Calculated properties

Task: estimate the rev-vdW-DF2 result for the band of the symmetric Hf-O stretch of O bonded to two Hf (mixed with the symmetric Hf-O stretch of OH bonded to two Hf; one mode per cell) at the reacting site after the step Hf-O-H* + HfCl4 → Hf-O-HfCl3* + HCl (earlier: HfCl4 binds at O-H and loses Cl as HCl, then H2O replaces the grafted group's Cl with OH, releasing HCl (three times)) on α-cristobalite SiO2(101) slab bearing 4.9 single silanols (≡Si-OH) per square nanometer of surface (1.6 nm² supercell) (remark: such values missed their lab check in r2SCAN+rVV10; the product may have lower forms; less sure, as it couples to atoms that were held).
Answer: harmonic frequency 610 cm^-1